1. InGaZnO$_{4}$ in the amorphous phase, O atom (bonded to 1 In, 1 Ga and 2 Zn; 3.80 Å from the defect) at interstitial H (charge +1; as a hydroxyl; nearest metals Zn at 2.3 Å, In at 2.5 Å, Zn at 2.6 Å, Ga at 2.6 Å and Zn at 2.8 Å): r²SCAN (remark: such values missed their lab check; a learned potential made the glass) ¹⁷O QCC (C_Q) 1.42 MHz, η (EFG) 0.70
2. RuCp2 adsorbed on fluorinated monoclinic ZrO2(-111), with 18.0 F per nm², coverage 0.75 × 10¹⁴ cm⁻², molecular state: r2SCAN+rVV10 (remark: the surface is metastable, as it has a lower form; a bond of the surface opens) surface preparation energy (distortion to the adsorption geometry) 2.54 eV, adsorbate contribution to the deformation energy 0.29 eV, interaction energy of the deformed adsorbate and surface -3.53 eV, nonlocal vdW term of the adsorption energy -0.35 eV
3. surface reaction (CH3)2NNH2_ads → N(CH3)2_ads + NH2_ads over Ru(0001): optB88-vdW//rev-vdW-DF2 (remark: not checked against measurements) Δ$_{r}$E for separately adsorbed species -1.44 eV
4. Cl at the (221)[1$\bar{1}$0] Σ9 STGB of bcc Mo, solute in place of Mo, solute density per area 3.36 nm⁻²: r2SCAN + Landauer transport (remark: this method missed its lab check on pure metals' clean boundaries; may not be converged) increase in resistance-area product over the clean boundary 0.478 fΩ m², RA product 1.37 fΩ m², mean electron reflection probability 62.1 %, Landauer–Büttiker conductance per unit area 0.4531 ×10¹⁵ S/m²
5. clean tungsten (110) surface, WCl5 adsorbed on a full inhibitor layer of acetic acid (bound by AcOH → C2H3O2* + ½ H2; 7.4 per nm²), less one molecule per cell,, supercell area of 1.48 nm²: transition-state theory on r2SCAN+rVV10 (remark: not checked against measurements; each molecule is taken to wait as the bound ion; the adsorbed precursor is ionized, so this holds only at about one per cell; with estimated vibrations) Arrhenius E$_{des}$ for intact molecular desorption at 400 °C 1.35 eV, log10 of the attempt frequency for molecular desorption in s⁻¹ at 400 °C 17.0, lg(k$_{des}$/s⁻¹), molecular desorption, T = 250 °C 4.0, lg(k$_{des}$/s⁻¹), molecular desorption, T = 400 °C 6.9, lg(k$_{des}$/s⁻¹), molecular desorption, T = 550 °C 8.7
6. SiCl$_{2}$⁺ + C$_{2}$H$_{4}$ + 2e⁻ channel in electron ionization of gas-phase SiCl$_{2}$(C$_{2}$H$_{4}$): ωB97M-V//ωB97X-D3(BJ) (remark: not checked against measurements) E$_{th}$ (thermochemical, 0 K) 10.51 eV
7. β-Si3N4 (space group P63/m), C on N's site next to interstitial O, charge +2, spin 1/2, on the N site with 3 Si at a mean 1.73 Å, about C1 symmetry, nucleus: Si with 4 N at 1.70 to 1.92 Å, 2.75 Å from the atom with the most spin: r2SCAN on HSE06 geometries net unpaired spin inside the atomic Voronoi polyhedron 0.024 electrons
8. hydroxylated (0001) surface of α-Al$_{2}$O$_{3}$ with a bridging OH density of 15.3 nm⁻², Hf atom (in HfI3; bonded to 3 I, and to 3 O of the surface) of the adsorbed product of the step O-H* + HfI4 → O-HfI3* + HI, adsorbate coverage of 0.73 per nm²: PBEsol ΔSCF on r2SCAN+rVV10 geometries (remark: not checked against measurements; the product may have lower forms; less sure for a transition metal in a compound) XPS chemical shift of Hf 4f7/2 vs. Hf bonded to 4 I in HfI$_{4}$(g) -2.48 eV
9. (101)-oriented α-cristobalite SiO$_{2}$ with 4.9 single surface silanol groups per square nanometer, etch step (*CH2)2(*O)SiF + HF(g) → (*CH2)2SiF2 + *OH (HF breaking the Si-O back bond; CH2 in place of two of the site's O neighbours), in-plane cell area of 1.63 nm²: transition-state theory on r2SCAN+rVV10 (remark: this method missed its lab check on barriers) log10 reaction rate (s⁻¹ per free site, from gas, 1 Torr, 250 °C) -7.8, log10 reaction rate (s⁻¹ per free site, from gas, 1 Torr, 600 °C) -3.7, base-10 logarithm of the first-order rate constant in s⁻¹ for reaction of the adsorbed reactant at 25 °C -16.6, base-10 logarithm of the first-order rate constant in s⁻¹ for reaction of the adsorbed reactant at 250 °C -4.2, base-10 logarithm of the first-order rate constant in s⁻¹ for reaction of the adsorbed reactant at 600 °C 2.3
10. gaseous Ir(MeCp)(C2H4)2, name: bis(ethylene)(methylcyclopentadienyl)iridium: binary-encounter-Bethe (BEB) theory on Hartree-Fock orbitals with an ωB97M-V threshold (remark: not checked against measurements; Hartree-Fock's electronic state may differ from DFT's) peak total electron-impact ionisation cross-section 30.0 Å², electron ionization (EI) cross-section peak energy 74 eV
11. an interstitial O2 molecule in amorphous In-Ga-Zn oxide (In:Ga:Zn = 10:1:1), at a site beside a void where it rests at charge 0 as a triplet O2 molecule, with O bonded to Zn at 2.49 Å, and O bonded to no metal, Fermi level at the conduction band minimum, against O2 gas: r²SCAN (remark: a learned potential made the glass; not checked against measurements, and a related check on crystals missed; without dispersion; one site in one model; includes a lasting rearrangement of the glass) E$_{f}$ (q = -1) 0.45 eV, E$_{f}$ (q = -2) -0.16 eV
12. monoclinic HfO2 (space group P21/c), interstitial Ti: DD-RSH-CAM (remark: a lower state may be missing; this method missed its lab check on levels) PL FWHM (300 K, electron capture, initial charge +4) 0.80 eV